First-principles data

Within r²SCAN+rVV10 shifted to the HSE06 gap, C8H8N4S (space group P-1, No. 2) is found to have a direct optical absorption onset E_onset at 1 μm⁻¹ of 3.47 eV, a computed excess of the optical onset over the energy gap of 0.13 eV, a direct optical absorption onset E_onset at 10 μm⁻¹ of 3.49 eV, an α_direct at λ = 589 nm of 0.00 per μm and a theoretical maximum power conversion efficiency of a 0.5 μm thick solar cell from direct absorption of 1.3 %.
Within r²SCAN shifted to the HSE06 gap, NH4CsBr2 (space group I41/amd) is found to have a direct optical absorption onset E_onset at 1 μm⁻¹ of 5.25 eV, a computed excess of the optical onset over the energy gap of 0.05 eV, a direct optical absorption onset E_onset at 10 μm⁻¹ of 5.98 eV, an α_direct at λ = 589 nm of 0.00 per μm and a theoretical maximum power conversion efficiency of a 0.5 μm thick solar cell from direct absorption of 0.0 %.
Within r²SCAN+rVV10 shifted to the HSE06 gap, LaHIBr (space group R3m) is found to have a direct optical absorption onset E_onset at 1 μm⁻¹ of 4.40 eV, a computed excess of the optical onset over the energy gap of 0.08 eV, a direct optical absorption onset E_onset at 10 μm⁻¹ of 4.70 eV, an α_direct at λ = 589 nm of 0.00 per μm and a theoretical maximum power conversion efficiency of a 0.5 μm thick solar cell from direct absorption of 0.0 %.
Within r²SCAN+rVV10 shifted to the HSE06 gap, GdOBr (space group P4/nmm, No. 129) is found to have a direct optical absorption onset E_onset at 1 μm⁻¹ of 5.75 eV, a computed excess of the optical onset over the energy gap of 0.19 eV, a direct optical absorption onset E_onset at 10 μm⁻¹ of 6.03 eV, an α_direct at λ = 589 nm of 0.00 per μm and a theoretical maximum power conversion efficiency of a 0.5 μm thick solar cell from direct absorption of 0.0 %.
Within r²SCAN+rVV10 shifted to the HSE06 gap, Na3LiTl4Br8 (space group R-3m, No. 166) is found to have a direct optical absorption onset E_onset at 1 μm⁻¹ of 3.95 eV, a computed excess of the optical onset over the energy gap of 0.72 eV, a direct optical absorption onset E_onset at 10 μm⁻¹ of 4.43 eV, an α_direct at λ = 589 nm of 0.00 per μm and a theoretical maximum power conversion efficiency of a 0.5 μm thick solar cell from direct absorption of 0.1 %.
KBiMo2O8 (space group P-3m1) was studied in r²SCAN shifted to the HSE06 gap + SOC, where its direct optical absorption onset E_onset at 1 μm⁻¹ equals 4.08 eV, its computed excess of the optical onset over the energy gap equals 0.00 eV, its direct optical absorption onset E_onset at 10 μm⁻¹ equals 4.15 eV, its α_direct at λ = 589 nm equals 0.00 per μm and its theoretical maximum power conversion efficiency of a 0.5 μm thick solar cell from direct absorption equals 0.0 %.
Within r²SCAN shifted to the HSE06 gap, A-type Tm2SiO5 (remark: 4f levels left out) is found to have a direct optical absorption onset E_onset at 1 μm⁻¹ of 6.91 eV, a computed excess of the optical onset over the energy gap of 0.39 eV, a direct optical absorption onset E_onset at 10 μm⁻¹ of 7.69 eV, an α_direct at λ = 589 nm of 0.00 per μm and a theoretical maximum power conversion efficiency of a 0.5 μm thick solar cell from direct absorption of 0.0 %.
PbYAgF6 (space group P-31c, No. 163) was studied in r²SCAN shifted to the HSE06 gap, where its direct optical absorption onset E_onset at 1 μm⁻¹ equals 5.62 eV, its computed excess of the optical onset over the energy gap equals 0.50 eV, its direct optical absorption onset E_onset at 10 μm⁻¹ equals 6.74 eV, its α_direct at λ = 589 nm equals 0.00 per μm and its theoretical maximum power conversion efficiency of a 0.5 μm thick solar cell from direct absorption equals 0.0 %.
Ba2GeO4 (space group Pnma) was studied in r²SCAN shifted to the HSE06 gap, where its direct optical absorption onset E_onset at 1 μm⁻¹ equals 5.09 eV, its computed excess of the optical onset over the energy gap equals 0.54 eV, its direct optical absorption onset E_onset at 10 μm⁻¹ equals 5.77 eV, its α_direct at λ = 589 nm equals 0.00 per μm and its theoretical maximum power conversion efficiency of a 0.5 μm thick solar cell from direct absorption equals 0.0 %.
Within r²SCAN+U shifted to the HSE06 gap, KMn(HCO2)3 (space group C2/c, No. 15) is found to have a direct optical absorption onset E_onset at 1 μm⁻¹ of 5.14 eV, a computed excess of the optical onset over the energy gap of 0.04 eV, a direct optical absorption onset E_onset at 10 μm⁻¹ of 5.41 eV, an α_direct at λ = 589 nm of 0.00 per μm and a theoretical maximum power conversion efficiency of a 0.5 μm thick solar cell from direct absorption of 0.0 %.
TaF5 (space group Pnma, No. 62) was studied in r²SCAN+rVV10 shifted to the HSE06 gap, where its direct optical absorption onset E_onset at 1 μm⁻¹ equals 8.24 eV, its computed excess of the optical onset over the energy gap equals 0.19 eV, its direct optical absorption onset E_onset at 10 μm⁻¹ equals 8.71 eV, its α_direct at λ = 589 nm equals 0.00 per μm and its theoretical maximum power conversion efficiency of a 0.5 μm thick solar cell from direct absorption equals 0.0 %.
Zn3OF4 (space group Cc, No. 9) was studied in r²SCAN shifted to the HSE06 gap, where its direct optical absorption onset E_onset at 1 μm⁻¹ equals 4.05 eV, its computed excess of the optical onset over the energy gap equals 0.17 eV, its direct optical absorption onset E_onset at 10 μm⁻¹ equals 6.32 eV, its α_direct at λ = 589 nm equals 0.00 per μm and its theoretical maximum power conversion efficiency of a 0.5 μm thick solar cell from direct absorption equals 0.0 %.
LiDyO2 (space group P21/c, No. 14) was studied in r²SCAN shifted to the HSE06 gap (remark: 4f levels left out), where its direct optical absorption onset E_onset at 1 μm⁻¹ equals 5.81 eV, its computed excess of the optical onset over the energy gap equals 0.20 eV, its direct optical absorption onset E_onset at 10 μm⁻¹ equals 6.71 eV, its α_direct at λ = 589 nm equals 0.00 per μm and its theoretical maximum power conversion efficiency of a 0.5 μm thick solar cell from direct absorption equals 0.0 %.
Within r²SCAN shifted to the HSE06 gap, 1:2 ordered perovskite Ba3CaNb2O9 is found to have a direct optical absorption onset E_onset at 1 μm⁻¹ of 4.61 eV, a computed excess of the optical onset over the energy gap of 0.31 eV, a direct optical absorption onset E_onset at 10 μm⁻¹ of 4.91 eV, an α_direct at λ = 589 nm of 0.00 per μm and a theoretical maximum power conversion efficiency of a 0.5 μm thick solar cell from direct absorption of 0.0 %.
Within r²SCAN shifted to the HSE06 gap, PdAlF6 (space group P-1, No. 2) is found to have a direct optical absorption onset E_onset at 1 μm⁻¹ of 2.95 eV, a computed excess of the optical onset over the energy gap of 0.03 eV, a direct optical absorption onset E_onset at 10 μm⁻¹ of 4.01 eV, an α_direct at λ = 589 nm of 0.00 per μm and a theoretical maximum power conversion efficiency of a 0.5 μm thick solar cell from direct absorption of 2.4 %.
Within r²SCAN shifted to the HSE06 gap, Rb2NaAlO3 (space group C2/m, No. 12) is found to have a direct optical absorption onset E_onset at 1 μm⁻¹ of 5.01 eV, a computed excess of the optical onset over the energy gap of 0.75 eV, a direct optical absorption onset E_onset at 10 μm⁻¹ of 5.77 eV, an α_direct at λ = 589 nm of 0.00 per μm and a theoretical maximum power conversion efficiency of a 0.5 μm thick solar cell from direct absorption of 0.0 %.
C8H7ClO2S (space group P21/c, No. 14) was studied in r²SCAN+rVV10 shifted to the HSE06 gap, where its direct optical absorption onset E_onset at 1 μm⁻¹ equals 4.10 eV, its computed excess of the optical onset over the energy gap equals 0.13 eV, its direct optical absorption onset E_onset at 10 μm⁻¹ equals 4.53 eV, its α_direct at λ = 589 nm equals 0.00 per μm and its theoretical maximum power conversion efficiency of a 0.5 μm thick solar cell from direct absorption equals 0.0 %.
NaTlSnF6 (space group P312, No. 149) was studied in r²SCAN shifted to the HSE06 gap, where its direct optical absorption onset E_onset at 1 μm⁻¹ equals 5.71 eV, its computed excess of the optical onset over the energy gap equals 0.20 eV, its direct optical absorption onset E_onset at 10 μm⁻¹ equals 6.04 eV, its α_direct at λ = 589 nm equals 0.00 per μm and its theoretical maximum power conversion efficiency of a 0.5 μm thick solar cell from direct absorption equals 0.0 %.
Within r²SCAN+rVV10 shifted to the HSE06 gap, C28H32MnN10O8 (space group P-1) is found to have a direct optical absorption onset E_onset at 1 μm⁻¹ of 5.23 eV, a computed excess of the optical onset over the energy gap of 1.54 eV, a direct optical absorption onset E_onset at 10 μm⁻¹ of 6.30 eV, an α_direct at λ = 589 nm of 0.00 per μm and a theoretical maximum power conversion efficiency of a 0.5 μm thick solar cell from direct absorption of 0.1 %.
Within r²SCAN+rVV10 shifted to the HSE06 gap, (H3O)2ZrF6 (space group C2/c, No. 15) is found to have a direct optical absorption onset E_onset at 1 μm⁻¹ of 8.69 eV, a computed excess of the optical onset over the energy gap of 0.01 eV, a direct optical absorption onset E_onset at 10 μm⁻¹ of 9.11 eV, an α_direct at λ = 589 nm of 0.00 per μm and a theoretical maximum power conversion efficiency of a 0.5 μm thick solar cell from direct absorption of 0.0 %.
MgAlO(PO4) (space group P21/c, No. 14) was studied in r²SCAN shifted to the HSE06 gap, where its direct optical absorption onset E_onset at 1 μm⁻¹ equals 7.90 eV, its computed excess of the optical onset over the energy gap equals 0.87 eV, its direct optical absorption onset E_onset at 10 μm⁻¹ equals 8.73 eV, its α_direct at λ = 589 nm equals 0.00 per μm and its theoretical maximum power conversion efficiency of a 0.5 μm thick solar cell from direct absorption equals 0.0 %.
AgCoInF6 (space group P-31c, No. 163) was studied in r²SCAN+U shifted to the HSE06 gap, where its direct optical absorption onset E_onset at 1 μm⁻¹ equals 4.16 eV, its computed excess of the optical onset over the energy gap equals 0.77 eV, its direct optical absorption onset E_onset at 10 μm⁻¹ equals 5.97 eV, its α_direct at λ = 589 nm equals 0.00 per μm and its theoretical maximum power conversion efficiency of a 0.5 μm thick solar cell from direct absorption equals 0.1 %.
Within r²SCAN shifted to the HSE06 gap, CsAg2F7 (space group C2/c, No. 15) is found to have a direct optical absorption onset E_onset at 1 μm⁻¹ of 3.14 eV, a computed excess of the optical onset over the energy gap of 0.10 eV, a direct optical absorption onset E_onset at 10 μm⁻¹ of 3.24 eV, an α_direct at λ = 589 nm of 0.00 per μm and a theoretical maximum power conversion efficiency of a 0.5 μm thick solar cell from direct absorption of 3.1 %.
Na5TiCl8 (space group Cmmm, No. 65) was studied in r²SCAN+U+rVV10 shifted to the HSE06 gap, where its direct optical absorption onset E_onset at 1 μm⁻¹ equals 4.63 eV, its computed excess of the optical onset over the energy gap equals 1.78 eV, its direct optical absorption onset E_onset at 10 μm⁻¹ equals 4.73 eV, its α_direct at λ = 589 nm equals 0.00 per μm and its theoretical maximum power conversion efficiency of a 0.5 μm thick solar cell from direct absorption equals 0.0 %.
RbSb(SO4)2 (space group R32, No. 155) was studied in r²SCAN shifted to the HSE06 gap + SOC, where its direct optical absorption onset E_onset at 1 μm⁻¹ equals 4.96 eV, its computed excess of the optical onset over the energy gap equals 0.05 eV, its direct optical absorption onset E_onset at 10 μm⁻¹ equals 4.96 eV, its α_direct at λ = 589 nm equals 0.00 per μm and its theoretical maximum power conversion efficiency of a 0.5 μm thick solar cell from direct absorption equals 0.0 %.
Within r²SCAN shifted to the HSE06 gap, InOF (space group Pbcm, No. 57) is found to have a direct optical absorption onset E_onset at 1 μm⁻¹ of 3.49 eV, a computed excess of the optical onset over the energy gap of 0.72 eV, a direct optical absorption onset E_onset at 10 μm⁻¹ of 4.55 eV, an α_direct at λ = 589 nm of 0.00 per μm and a theoretical maximum power conversion efficiency of a 0.5 μm thick solar cell from direct absorption of 1.2 %.
C12H12ErNaO12 (space group C2221, No. 20) was studied in r²SCAN+rVV10 shifted to the HSE06 gap (remark: 4f levels left out), where its direct optical absorption onset E_onset at 1 μm⁻¹ equals 4.46 eV, its computed excess of the optical onset over the energy gap equals 0.70 eV, its direct optical absorption onset E_onset at 10 μm⁻¹ equals 4.50 eV, its α_direct at λ = 589 nm equals 0.00 per μm and its theoretical maximum power conversion efficiency of a 0.5 μm thick solar cell from direct absorption equals 0.0 %.
Within r²SCAN+U shifted to the HSE06 gap, Li3MnAsO6 (space group C2) is found to have a direct optical absorption onset E_onset at 1 μm⁻¹ of 4.45 eV, a computed excess of the optical onset over the energy gap of 0.07 eV, a direct optical absorption onset E_onset at 10 μm⁻¹ of 4.50 eV, an α_direct at λ = 589 nm of 0.00 per μm and a theoretical maximum power conversion efficiency of a 0.5 μm thick solar cell from direct absorption of 0.0 %.
Within r²SCAN+rVV10 shifted to the HSE06 gap, In3SCl7 (space group P3m1, No. 156) is found to have a direct optical absorption onset E_onset at 1 μm⁻¹ of 4.13 eV, a computed excess of the optical onset over the energy gap of 0.17 eV, a direct optical absorption onset E_onset at 10 μm⁻¹ of 4.70 eV, an α_direct at λ = 589 nm of 0.00 per μm and a theoretical maximum power conversion efficiency of a 0.5 μm thick solar cell from direct absorption of 0.0 %.
Within r²SCAN shifted to the HSE06 gap, CaYAlO4 (space group I4mm, No. 107) is found to have a direct optical absorption onset E_onset at 1 μm⁻¹ of 6.24 eV, a computed excess of the optical onset over the energy gap of 1.10 eV, a direct optical absorption onset E_onset at 10 μm⁻¹ of 6.99 eV, an α_direct at λ = 589 nm of 0.00 per μm and a theoretical maximum power conversion efficiency of a 0.5 μm thick solar cell from direct absorption of 0.0 %.
RbCdPO4 (space group P21/m, No. 11) was studied in r²SCAN shifted to the HSE06 gap, where its direct optical absorption onset E_onset at 1 μm⁻¹ equals 5.77 eV, its computed excess of the optical onset over the energy gap equals 0.96 eV, its direct optical absorption onset E_onset at 10 μm⁻¹ equals 6.52 eV, its α_direct at λ = 589 nm equals 0.00 per μm and its theoretical maximum power conversion efficiency of a 0.5 μm thick solar cell from direct absorption equals 0.0 %.
Within r²SCAN shifted to the HSE06 gap, BiCd(BF4)F6 (space group P21/c, No. 14) is found to have a direct optical absorption onset E_onset at 1 μm⁻¹ of 5.02 eV, a computed excess of the optical onset over the energy gap of 0.34 eV, a direct optical absorption onset E_onset at 10 μm⁻¹ of 5.42 eV, an α_direct at λ = 589 nm of 0.00 per μm and a theoretical maximum power conversion efficiency of a 0.5 μm thick solar cell from direct absorption of 0.0 %.